Calculated properties

r2SCAN gives LaIr2Al2B (P4/mmm) a ρ of 9.661 g/cm^3, a mean NN distance of 2.396 Å, a lattice parameter a of 4.162 Å, a c of 5.837 Å and an average nearest-neighbor distance at the 2-coordinate Ir site of 2.081 Å.

HSE06 gives Nb3Zn2In (P4/mmm) a frequency of the lowest Γ-point optical mode (negative values denote imaginary frequencies) of 87.08 cm^-1.